Compound	Case	Method	Remark	Result
bare tetragonal SrTiO3(001), SrO-ended	ordered monolayer of the carboxylic acid C5H10O2 (R-COOH → RCOO* + H*, R = butyl, H* on a surface anion), 4.95 molecules per nm², 3 per cell	rev-vdW-DF2	not checked against measurements	per-molecule reaction energy ΔE_r (from the uncoated surface and gaseous reactant, ΔE_r < 0 favorable) -2.21 eV; grafting energy per unit area from the vapour onto the ungrafted surface (negative = favourable) -11.0 eV/nm²
clean wurtzite ZnO(10-10)	ordered monolayer of the phosphonic acid C11H25O3P (R-PO(OH)2 → RPO3H* + H*, R = undecyl, H* on a surface anion), 2.39 molecules/nm², 2 per cell	r2SCAN+rVV10 on rev-vdW-DF2 geometries	not checked against measurements; protons moved, so the layer isn't quite the equation's product	per-molecule reaction energy ΔE_r (from the uncoated surface and gaseous reactant, ΔE_r < 0 favorable) -4.27 eV
uncoated beta-Ga2O3(010)	ordered monolayer of the alcohol C10H5F17O (R-OH → RO* + H*, R = 1H,1H,2H,2H-perfluorodecyl, H* on a surface anion), 1.46 molecules/nm², 1 per cell	r2SCAN+rVV10 on rev-vdW-DF2 geometries	not checked against measurements; the uncoated surface has a lower, rebuilt form; includes a rearrangement of the surface	per-molecule reaction energy ΔE_r (from the uncoated surface and gaseous reactant, ΔE_r < 0 favorable) -3.49 eV
bare rutile GeO2(110)	ordered monolayer of the phosphonic acid C8H19O3P (R-PO(OH)2 → RPO3H* + H*, R = octyl, H* on a surface anion), 3.74 molecules/nm², 2 per cell	r2SCAN+rVV10 on rev-vdW-DF2 geometries	not checked against measurements; sensitive to the slab's thickness; a proton has passed between the heads, so the equation gives their average form	per-molecule reaction energy ΔE_r (from the uncoated surface and gaseous reactant, ΔE_r < 0 favorable) -3.50 eV
clean Re(0001) single-crystal surface	ordered monolayer of the thiol C10H5F17S (R-SH → RS* + ½ H2, R = 1H,1H,2H,2H-perfluorodecyl), 3.05 molecules/nm², 1 per cell	BEEF-vdW on rev-vdW-DF2 geometries	not checked against measurements	per-molecule reaction energy ΔE_r (from the uncoated surface and gaseous reactant, ΔE_r < 0 favorable) -2.47 eV; WF of the uncoated surface 5.23 eV
clean Ta(110) single-crystal surface	ordered monolayer of the phosphonic acid C11H23O3P (R-PO(OH)2 → RPO3H* + ½ H2, R = undec-10-enyl), 4.35 molecules/nm², 1 per cell	BEEF-vdW on rev-vdW-DF2 geometries	not checked against measurements	per-molecule reaction energy ΔE_r (from the uncoated surface and gaseous reactant, ΔE_r < 0 favorable) -3.39 eV; WF of the uncoated surface 5.01 eV
bare TiN(100)	ordered monolayer of the phosphonic acid C6H6F9O3P (R-PO(OH)2 → RPO3H* + ½ H2, R = 1H,1H,2H,2H-perfluorohexyl), 2.8 molecules per nm², 1 per cell	rev-vdW-DF2	not checked against measurements	per-molecule reaction energy ΔE_r (from the uncoated surface and gaseous reactant, ΔE_r < 0 favorable) -3.11 eV; grafting energy per unit area from the vapour onto the ungrafted surface (negative = favourable) -8.7 eV/nm²; WF of the uncoated surface 3.19 eV
adsorbate-free AlN(10-10)	ordered monolayer of the thiol C11H22S (R-SH → RS* + H*, R = undec-10-enyl, H* on a surface anion), 2.59 molecules/nm², 2 per cell	r2SCAN+rVV10 on rev-vdW-DF2 geometries	not checked against measurements	per-molecule reaction energy ΔE_r (from the uncoated surface and gaseous reactant, ΔE_r < 0 favorable) -3.98 eV